PBEsol ΔSCF on r2SCAN+rVV10 geometries predicts that a surface Ir atom (bonded to 9 Ir, and to Ir of the adsorbate; level with the adsorbate-free surface's top heavy atom; one of 2 alike) beside intact adsorbed (1,5-cyclooctadiene)(ethylcyclopentadienyl)iridium on pristine Ir(111) (adsorbed at a surface density of 0.63 × 10¹⁴ per cm²) (remark: its lab check passed, but had no case like this; partly dissociated, with a bond stretched by over 18%) has a core-level Ir 4f7/2 binding energy (from the Fermi level, calibrated to one measured line) of 60.45 eV and a core-level Ir 4f7/2 binding-energy shift (relative to the substrate's own line) of -0.36 eV.